crystal & space group & system & functional & remark & result \\
\hline
dihafnium sulfide (Hf$_2$S) & P6$_3$/mmc & at p = 4 GPa & PET-MAD-S 1.6 (machine-learned potential) & - & atomic volume 18.7 Å3/atom \\
Al$_2$CoCu & P4/mmm & at p = 2 GPa & GGA-PBE & - & softest optical mode frequency at q = 0 (negative if unstable) 154.1 1/cm \\
zinc monoxide (ZnO) & F$\bar{4}$3m & (111)-plane biaxial strain: +3% & rigid-ion Morse (force field) & - & softest optical mode frequency at q = 0 (negative if unstable) 425.3 1/cm \\
RuCoPtSi6 & Imm2 & - & GGA-PBEsol & - & atomic volume 14.3 Å3/atom \\
cubic AsCa$_3$I$_3$ & Pm$\bar{3}$m & - & PET-MAD-S 1.6 (machine-learned potential) & - & atomic volume 34.5 Å3/atom \\
Ge$_2$O$_8$SiZr & Cmm2 & - & DFT-LDA & - & ρ 5.659 g/cm3; mean nearest-neighbour (NN) spacing 1.837 Å; length of lattice vector a 6.201 Å; unit-cell edge length b 6.358 Å; unit-cell parameter c 5.844 Å; avg. NN distance at the Zr site (6 neighbors) 2.037 Å \\
Cs$_4$F$_{12}$MnNi$_3$ & R$\bar{3}$m & - & GGA-PBE & doubtful & harmonic average of the effective mass of holes over crystal directions 4.042 mₑ \\
beta′-AgZn & Pm$\bar{3}$m & - & GGA-PBE & - & bulk modulus B 96 GPa \\
PdCo2Si6 & P-3m1 & - & r²SCAN & - & atomic volume 13.5 Å3/atom \\
Pt$_3$Se$_4$Te$_4$Ti & P3m1 & - & SevenNet-l3i5 (machine-learned potential) & doubtful: it includes the strain energy of another functional's geometry & formation energy -0.44 eV per atom \\
AuHO$_2$ & - & 2D form, uniaxial ε = -1.5% along the shortest lattice translation & GGA-PBE & doubtful & ionization potential 6.38 eV \\
Cr2OSBr2 & Pmm2 & - & LDA+U & - & maximum local spin moment 3.034 μ_B \\
AlN$_3$Sc$_2$ & Immm & biaxially strained by +3% in the (001) plane, cell otherwise fixed & r²SCAN & - & softest optical mode frequency at q = 0 (negative if unstable) -189.0 1/cm \\
B$_5$CIn$_3$ & Amm2 & - & GGA-PBE & - & formation energy 0.43 eV per atom \\
β1-trinickel silicide & - & - & PW91 & - & polycrystalline Poisson's ratio ν (Hill average) 0.291; longitudinal wave velocity of the polycrystalline aggregate 7.007 km/s; polycrystalline shear wave velocity 3.806 km/s; Debye temperature from elastic wave velocities 572.3 K \\
BiScO3 & R3c & - & LAK & doubtful: it includes the strain energy of another functional's geometry & formation energy -2.60 eV per atom \\